At the DFT-r2SCAN level, tetragonal LiHgAsO₄ in I4̄, #82 shows a minimum splitting between the top two valence bands near the VBM of 0.30 eV, a smallest principal effective mass of holes of 7.77 m_0, an effective hole mass mh* along the direction of largest mass of 9.43 m_0, a magnitude of the exchange splitting of the valence band edge of 0.00 eV and an energy separation to the next band at the valence band maximum of 0.42 eV.
At the r2SCAN+rVV10 level, monoclinic Li₂NbOF₅ in Cm, #8 shows a minimum splitting between the top two valence bands near the VBM of 0.20 eV, a smallest principal effective mass of holes of 2.49 m_0, an effective hole mass mh* along the direction of largest mass of 43.43 m_0, a magnitude of the exchange splitting of the valence band edge of 0.00 eV and an energy separation to the next band at the valence band maximum of 0.48 eV.
According to r2SCAN+rVV10, monoclinic NaBi₅Ta₄O₁₈ in Cm, #8 has a minimum splitting between the top two valence bands near the VBM of 0.11 eV, a smallest principal effective mass of holes of 1.86 m_0, an effective hole mass mh* along the direction of largest mass of 33.47 m_0, a magnitude of the exchange splitting of the valence band edge of 0.00 eV and an energy separation to the next band at the valence band maximum of 0.20 eV.
According to r2SCAN+rVV10, Cs2SiF6 in Fm-3m has a minimum splitting between the top two valence bands near the VBM of 0.00 eV, a magnitude of the exchange splitting of the valence band edge of 0.00 eV and an energy separation to the next band at the valence band maximum of 0.00 eV.
At the r2SCAN+rVV10 level, monoclinic NaNbO₂F₂ in P2₁/c, #14 shows a minimum splitting between the top two valence bands near the VBM of 0.00 eV, a smallest principal effective mass of holes of 4.15 m_0, a magnitude of the exchange splitting of the valence band edge of 0.00 eV and an energy separation to the next band at the valence band maximum of 0.00 eV.
According to r2SCAN+rVV10, ferroelectric SrBi₂Ta₂O₉ has a minimum splitting between the top two valence bands near the VBM of 0.00 eV, a smallest principal effective mass of holes of 2.95 m_0, an effective hole mass mh* along the direction of largest mass of 3.60 m_0, a magnitude of the exchange splitting of the valence band edge of 0.00 eV and an energy separation to the next band at the valence band maximum of 0.22 eV.
At the DFT-r2SCAN level, rhombohedral TbOBr in R3̄m, #166 shows a minimum splitting between the top two valence bands near the VBM of 0.05 eV, a smallest principal effective mass of holes of 0.38 m_0, an effective hole mass mh* along the direction of largest mass of 7.02 m_0, a magnitude of the exchange splitting of the valence band edge of 0.00 eV and an energy separation to the next band at the valence band maximum of 0.13 eV.
According to r2SCAN+rVV10, orthorhombic SrV₂O₅ in Pmmn, #59 has a minimum splitting between the top two valence bands near the VBM of 0.00 eV, a smallest principal effective mass of holes of 2.82 m_0, a magnitude of the exchange splitting of the valence band edge of 0.00 eV and an energy separation to the next band at the valence band maximum of 0.01 eV.